Task: estimate the PBEsol at r2SCAN's lattice result for F on O's site next to N on O's site in α-Al2O3 (space group R-3c) (charge 0, C1 symmetry, local vibrational mode: the only one) (remark: its lab check passed, but had no case like this).
Answer: harm. freq. 918 1/cm

Task: estimate the HSE06 on r2SCAN geometries result for an O atom (bonded to 4 In at 2.09 to 2.28 Å) in amorphous In-Zn-O with In:Zn = 5:1 (defect-free, quenched sample 2) (remark: such values missed their lab check; a learned potential made the glass; the sign means little, as η is near 1).
Answer: oxygen-17 quadrupolar coupling C_Q -3.11 MHz

Q: What does PBE0-D3(BJ)//ωB97X-D3(BJ) give for the gas-phase ion-pair formation e⁻ + WH2F2 → WH2F⁺ + F⁻ + e⁻ (remark: not checked against measurements; a ground state's spin is unsure)?
A: The thermochemical reaction threshold ΔE(0 K) is 11.00 eV.

Task: estimate the DFT-r2SCAN result for an interstitial H2 molecule in amorphous In-Ga-Zn oxide (In:Ga:Zn = 5:1:3) (remark: a learned potential made the glass; not checked against measurements).
Answer: scatter (one standard deviation) among sites beside voids of the lowest single-step reaction barrier from H2 to one H on a metal atom and an OH group in charge state 0 0.16 eV and SD of the minimum one-step H2 hopping barrier across sites bordering voids (charge state 0) 0.68 eV

Task: estimate the rev-vdW-DF2//r2SCAN+rVV10 result for the reaction [C2H6N]* + HfCl4 → Cl* + [C2H6N]HfCl3 at a full inhibitor layer of (dimethylamino)trimethylsilane (bound by SiMe3(NMe2) → SiC3H9* + C2H6N*; 1.3 per nm²) on bare C54-TiSi2(001) (1.57 nm² cell) (remark: not checked against measurements; from a constrained structure, not a true saddle; the slab has a lower form; the top may be a constrained point on the way into the layer).
Answer: ETS relative to the separated reactants -0.55 eV

Q: What does RPBE on r2SCAN+rVV10 geometries give for isolated Ca atom on a suspended pristine InSe monolayer (remark: not checked against measurements; may not be converged; a trap on the path costs more to leave)?
A: The energy barrier for passing through the monolayer from the landing site is 1.03 eV.

Task: estimate the r2SCAN+rVV10 result for the reaction Si-O + H2O → Si-OH + H-O of one molecule with one Si-O bond in non-crystalline silicon oxycarbide containing 9 atom % C but no H (simulation cell Si42C10O64) (mean over 3 typical bonds) (remark: this method missed its lab check on reaction energies; the glass is a bond-switching model; at some sites the attacked bond doesn't fully break).
Answer: reaction energy ΔE referenced to the isolated molecule and the bare glass, negative if favorable 0.40 eV

Task: estimate the HSE06-D3(BJ)//r2SCAN+rVV10 result for an inhibitor layer of butanethiol (bound by BuSH + OH* → C4H9S* + H2O) on Si(100)-(2×1) with one Si–OH and one Si–H per dimer and all Si–OH sites along the same edge of the row (1.18 nm² cell) (remark: r2SCAN+rVV10 missed its lab check on layers' densities and losses; this layer may not form).
Answer: reaction energy per added molecule from 0 to 0.8 per nm² -0.40 eV, reaction energy per added molecule from 0.8 to 1.7 per nm² -0.41 eV, reaction energy per added molecule from 1.7 to 2.5 per nm² -0.30 eV and reaction energy per added molecule from 2.5 to 3.4 per nm² -0.27 eV